Calculated properties

Q: What does r2SCAN give for orthorhombic Ag2 Au1 Zn2 (space group Immm)?
A: The DOS at the Fermi level is 0.25 per eV per atom.

Task: estimate the r2SCAN result for orthorhombic Ga3 Ti2 Zn3 (space group Pmmm) (remark: metallic, and in good metals electrons carry most of the heat).
Answer: B/G ratio 1.47, P-wave velocity V$_P$ 5.65 km s⁻¹, transverse wave speed c$_T$ 3.37 km s⁻¹, average acoustic velocity 3.73 km s⁻¹, Debye temp. 453 K and amorphous limit of the lattice thermal conductivity 1.1 W/m·K

Task: estimate the r2SCAN result for ReGe2 (space group C2/m).
Answer: E$_f$ 0.03 eV per atom
Experiment gives ReGe2 (phase not stated) a formation enthalpy of -8.37 kJ/mol, or -0.0289 eV/atom (vapor-tension measurements).

Q: What does r2SCAN give for orthorhombic trisodium hexafluoroaluminate (Na$_3$AlF$_6$) (space group Immm)?
A: The D$_{calc}$ is 2.84 g/cm^3.
When Na3AlF6 (cryolite, monoclinic, P21/c) is measured, the density is 2.963 g/cm³ (298 K, X-ray cell volume).

Q: What does r2SCAN shifted to the HSE06 gap give for triclinic K$_2$Mo$_4$O$_{13}$?
A: The refractive index n at 11° from [010] (λ = 589 nm) is 2.06, the refractive index at 589 nm in a direction 34° from the a axis is 2.10 and the refractive index at 589 nm at 52° to the c axis is 2.11.

Q: What does r2SCAN give for tetragonal In4 Rb1 (space group I4/mmm)?
A: The In–In nearest-neighbor distance is 2.90 Å and the d$_{NN}$(Rb–In) is 3.78 Å.

Q: What does r2SCAN+rVV10 give for monoclinic Bi2 Rh1 (space group C2/m)?
A: The imaginary part of the interband dielectric function at 0.5 eV is 50, the imaginary part of the interband dielectric function at 0.75 eV is 37, the imaginary part of the interband dielectric function at 1 eV is 35, the imaginary part of the interband dielectric function at 1.25 eV is 25, the imaginary part of the interband dielectric function at 1.5 eV is 25 and the imaginary part of the interband dielectric function at 2 eV is 26.

Task: estimate the r2SCAN result for rhombohedral Al2 Mo3 V3 (space group R32).
Answer: net spin moment 0.14 μ_B/atom

Q: What does r2SCAN give for Heusler Ru$_2$NbAl?
A: The Ru 4d PDOS per atom integrated over occupied states is 7.4, the Ru 4d-band center vs. E$_F$ (occupied states) is -2.88 eV, the Nb 4d PDOS per atom integrated over occupied states is 3.9, the Nb 4d-band center vs. E$_F$ (occupied states) is -3.50 eV, the Al 3p PDOS per atom integrated over occupied states is 2.1 and the Al 3p-band center vs. E$_F$ (occupied states) is -3.70 eV.

Task: estimate the r2SCAN result for monoclinic C3 Nb2 Sc2 (space group C2/m).
Answer: atomic volume 13.5 Å³ per atom

Q: What does r2SCAN give for Pt9Zn2In (space group P4/mmm)?
A: The bandgap calculated with spin–orbit coupling (SOC) is 0.00 eV.

Q: What does r2SCAN+U give for monoclinic Ge1 Na1 O5 U1 (space group C2/c)?
A: The E$_f$ is -2.68 eV per atom.

Task: estimate the r2SCAN result for triclinic Ba3 Mn3 N5 (space group P$\bar{1}$).
Answer: elastic tensor component C$_{44}$ 51.4 GPa, elastic tensor component C$_{55}$ 31.9 GPa, elastic tensor component C$_{66}$ 29.9 GPa, elastic tensor component C$_{14}$ -1.3 GPa, elastic tensor component C$_{15}$ 6.4 GPa and elastic tensor component C$_{16}$ 9.6 GPa

Q: What does r2SCAN give for orthorhombic Ge1 K1 N1 O1 (space group Pca2$_1$)?
A: The shear modulus G is 38.3 GPa, the Young's modulus is 99.6 GPa, the Poisson ratio is 0.30, the D$_{calc}$ is 3.88 g/cm^3, the bulk modulus is 81.2 GPa and the universal anisotropy index A^U is 1.5.

Task: estimate the r2SCAN result for VNiP (space group Pnma).
Answer: largest spin magnetic moment in an atom-centered sphere 1.28 μB and min E(other magnetic orders) − min E(altermagnetic orders) -60 meV per magnetic atom

Q: What does r2SCAN give for tetragonal Ag1 La2 Si3 Zn4 (space group P$\bar{4}$m2)?
A: The real part of the relative permittivity at 633 nm is 5.2 and the imaginary part of the dielectric constant at a wavelength of 633 nm is 24.

Task: estimate the r2SCAN result for trigonal Pd2 Rh1 Sb6 (space group P$\bar{3}$1m).
Answer: Sb 5p PDOS per atom integrated over occupied states 3.2 and Sb 5p-band center vs. E$_F$ (occupied states) -3.14 eV

Q: What does r2SCAN give for cubic C18 Ho10 Mn13 (space group I$\bar{4}$3m)?
A: The DOS at the Fermi level is 0.11 per eV per atom.

Q: What does r2SCAN give for Ca2Au4Zn3Ga (space group P-4m2)?
A: The DOS at the Fermi level (SOC included) is 0.38 per eV per atom.

Q: What does r2SCAN give for monoclinic Cl1 F3 H2 K6 (space group C2/m)?
A: The F 2p PDOS per atom integrated over occupied states is 5.8 and the DOS-weighted average of E − E$_{VBM}$ over occupied F 2p states is -3.23 eV.

Task: estimate the r2SCAN result for hexagonal Al1 Co1 Pa1 (space group P$\bar{6}$2m).
Answer: E$_f$ -0.45 eV per atom

Task: estimate the r2SCAN result for trigonal Ga2 Mg1 Pt2 Sr1 (space group P$\bar{3}$m1).
Answer: Pt 5d PDOS per atom integrated over occupied states 9.2, Pt 5d-band center vs. E$_F$ (occupied states) -3.41 eV, Ga 4s PDOS per atom integrated over occupied states 1.4, Ga 4s-band center vs. E$_F$ (occupied states) -6.62 eV, Ga 4p PDOS per atom integrated over occupied states 2.6 and Ga 4p-band center vs. E$_F$ (occupied states) -3.12 eV

Task: estimate the r2SCAN+U result for monoclinic Cr1 F6 K2 Rb1 (space group P2$_1$/c).
Answer: energy above the hull (EAH) 26 meV per atom and D$_{calc}$ 3.20 g/cm^3

Q: What does r2SCAN+rVV10 give for C12H20N6O2 (space group P-1)?
A: The conduction-band effective mass is 2.60 m_e.

Task: estimate the r2SCAN result for tetragonal Ba2 In1 Pd4 Sn3 (space group P$\bar{4}$m2).
Answer: average Ba Bader charge 1.29 e, average Pd Bader charge -0.83 e, average In Bader charge 0.30 e and average Sn Bader charge 0.15 e

Q: What does r2SCAN give for monoclinic Ba1 Cu2 Zn2 (space group C2/c)?
A: The width of the photon-energy range with hyperbolic dispersion is 0.00 eV and the average imaginary part of the interband relative permittivity (800–2500 nm) is 39.

Task: estimate the r2SCAN+U+rVV10 result for tetragonal Cl7 Cr2 Cs3 (space group I4/mmm).
Answer: atomic volume 28.2 Å³ per atom

Task: estimate the r2SCAN+rVV10 result for tetragonal Br5 Cd1 Cs1 Rb2 (space group I4/mcm).
Answer: d$_{NN}$(Cd–Br) 2.59 Å, d$_{NN}$(Rb–Br) 3.34 Å and d$_{NN}$(Cs–Br) 3.82 Å

Task: estimate the r2SCAN+rVV10 result for monoclinic Cs1 Rb1 S3 Sn1 (space group C2/m).
Answer: average volume of cesium atoms by Bader partitioning 40.0 Å3, average volume of rubidium atoms by Bader partitioning 28.9 Å3, average volume of tin atoms by Bader partitioning 18.9 Å3 and average volume of sulfur atoms by Bader partitioning 38.1 Å3

Q: What does r2SCAN give for Pt2SnSb (space group Pmma)?
A: The width of the photon-energy range with hyperbolic dispersion is 0.00 eV and the average imaginary part of the interband relative permittivity (800–2500 nm) is 38.

Q: What does r2SCAN give for brüggenite (Ca(IO$_3$)$_2$·H$_2$O)?
A: The ∂E$_g$/∂p is -20.2 meV/GPa, the calculated bandgap volume deformation potential α$_V$ is 0.70 eV, the calculated V(∂E$_g$^dir/∂V) is 0.45 eV and the bulk modulus is 34.4 GPa.

Q: What does r2SCAN give for FeSi-type osmium monosilicide?
A: The r2SCAN band gap without spin-orbit coupling is 0.61 eV.
As measured, it has a band gap of 0.34 eV (cubic).